Task: estimate the PBE result for TbMg2 (P6/mmm).
Answer: theoretical density 4.39 g/cc, energy relative to competing phases 11 meV/atom and electronic density of states at the Fermi level N(E$_F$) 0.72 per eV per atom

Q: What does r2SCAN give for NaSi$_2$O$_4$(OH) (P1, no. 1)?
A: The theoretical density is 2.27 g/cc, the energy relative to competing phases is 24 meV/atom and the cohesive energy (E$_{coh}$) is 5.52 eV per atom.

Task: estimate the r2SCAN result for RbZn$_2$PS (I4mm, no. 107).
Answer: theoretical density 4.07 g/cc and energy relative to competing phases -9 meV/atom

Q: What does r2SCAN give for InCl$_3$ (R-3c, no. 167) (no spin)?
A: The theoretical density is 3.71 g/cc and the cohesive energy (E$_{coh}$) is 2.90 eV per atom.
As measured, InCl3 (C2/m) has a density of 3.45 g/cm³ and a cohesive energy of 2.92 eV per atom (heats of formation).

Task: estimate the r²SCAN+rVV10 result for LiBaBr$_3$ (I4/mcm, no. 140).
Answer: theoretical density 4.60 g/cc and cohesive energy (E$_{coh}$) 3.84 eV per atom

Task: estimate the r²SCAN+U result for Ba$_2$SrF$_6$ (Fm-3m, no. 225).
Answer: theoretical density 5.02 g/cc and energy relative to competing phases 456 meV/atom

Task: estimate the r²SCAN+rVV10 result for BaGa$_2$As$_2$O$_7$ (R32, no. 155).
Answer: theoretical density 4.37 g/cc, energy relative to competing phases 27 meV/atom and cohesive energy (E$_{coh}$) 4.91 eV per atom

Task: estimate the r²SCAN+U result for Ca$_2$MnO$_3$ (C2/m, no. 12).
Answer: theoretical density 3.96 g/cc and energy relative to competing phases 23 meV/atom